DFT-PBEsol run on N4 Sc4 Ti1 (I4/m), W on the Sc site (W_Sc), sublattice concentration 1/16 finished: density of states within about 0.4 eV of the Fermi level = 0.400 states/eV per atom
DFT-r2SCAN run on Ag2 Se1 Te2(100) slab (C2/m), film thickness 10.4 Å finished: surface energy = 0.39 J/m2
r2SCAN+rVV10 run on Au1 K3 Sn4 (Pmmn), neutral He interstitial (He_i), 32-atom supercell, referenced to the pure elements finished: formation energy = 0.23 eV
DFT-HSE06 run on Mg4ZnSn3 (P4/mmm), (110) surface, 6.8 Å film finished: work function = 3.98 eV
DFT (LDA) run on ordered Sn1.5GeSi0.5N4 (Cm) finished: theoretical widest gap near the Fermi level = 0.777 eV, theoretical gap between filled and empty levels = 0.777 eV
SOGGA11 run on Ga2 Nb1 V2 (P4/mbm) finished: density of states within about 0.4 eV of the Fermi level = 0.622 states/eV per atom
r2SCAN+D3(BJ) run on Ag2 Bi2 O2 S1 Se1 (P4mm), Pb on the Bi site (Pb_Bi) (site 2 of 2), sublattice concentration 1/8 finished: substitution energy = 0.30 eV
DFT-HSE06 run on ordered Hg0.4Zn0.6Se(100) slab (Imm2), film thickness 8.2 Å finished: electron affinity = 4.08 eV